Compound  Case  Theory  Remark  Stretched Al-C bond length in the TS geometry (bond breaking) [Å]  net adsorbate charge at the transition state from Bader analysis [e]
step Al(CH$_3$CH(CH$_2$)CH$_3$)3* ⟶ Al(CH$_3$CH(CH$_2$)CH$_3$)2* + CH$_3$CH(CH$_2$)CH$_3$* over Al-terminated RuAl(100) bearing 13.6 × 10¹⁴ O atoms cm⁻²  in-plane cell area 1.61 nm²  rev-vdW-DF2  the layer has a lower arrangement that the search missed; the saddle has no imaginary mode on a rigid slab; the surface itself rearranges; the layer rearranges into a lower form than its reference; the search may have missed a lower arrangement of the layer; may include a further rebuilding of the surface  2.12  0.09